{"formula": "FeHfNb", "sg": "Imma", "xc": "PET-OMat-S (machine-learned potential)", "bulk modulus K [GPa]": 171}
{"formula": "GaMnPtRh", "sg": "F-43m", "xc": "HSE06", "remark": "doubtful: the cell is unstable against strain in DFT", "bulk modulus K [GPa]": 181}
{"formula": "Co2Ge2Si", "sg": "P-3m1", "xc": "SevenNet-l3i5 (machine-learned potential)", "bulk modulus K [GPa]": 141}
{"formula": "CdCl6Ta2", "sg": "C2/m", "xc": "r2SCAN+D3(BJ)", "bulk modulus K [GPa]": 25}
{"formula": "GeSi5", "sg": "Cmc21", "xc": "PBEsol", "bulk modulus K [GPa]": 78}
{"formula": "SrScAl2", "sg": "Amm2", "xc": "HSE06", "bulk modulus K [GPa]": 42}
{"formula": "Au2MgMnN2Pt4", "sg": "I4/mmm", "xc": "PET-OMat-S (machine-learned potential)", "remark": "not the ground state", "bulk modulus K [GPa]": 169}
{"formula": "BaLaO6Sn2", "sg": "Fm-3m", "xc": "PBEsol", "bulk modulus K [GPa]": 133}
{"formula": "At2Cd", "sg": "I-42d", "xc": "rev-vdW-DF2", "bulk modulus K [GPa]": 11}
{"formula": "AgInSSe", "sg": "R-3m", "xc": "PBEsol", "bulk modulus K [GPa]": 32}
{"formula": "magnesium boronitride", "sg": "P4/mmm", "xc": "PBEsol", "bulk modulus K [GPa]": 119}
{"formula": "CsCl-type ruthenium monoaluminide", "xc": "r2SCAN", "bulk modulus K [GPa]": 223, "experiment": "bulk modulus = 208 GPa"}